DFT results

Compound	Space group	Method	Result
Rb2PdAsP	P21/m, No. 11	MACE-MPA-0 (machine-learned potential)	shear modulus (Hill average) 10.79 GPa; Young's modulus (Hill average) 28.01 GPa; highest zone-centre vibration of the computed cell 365.2 cm⁻¹; energy of mixing from Rb2PdP2 and Rb2PdAs2 in the Cmcm structure -5.285 meV/atom; Poisson's ratio (Hill average) 0.298; longitudinal speed of sound in a polycrystal 3.016 km/s
As2S2Se	R-3m	PET-MAD-S 1.6+D3(BJ) (machine-learned potential)	shear modulus (Hill average) 21.11 GPa; Young's modulus (Hill average) 53.70 GPa; elastic constant C11 94.70 GPa; elastic constant C12 42.43 GPa; elastic constant C13 20.51 GPa; elastic constant C33 39.92 GPa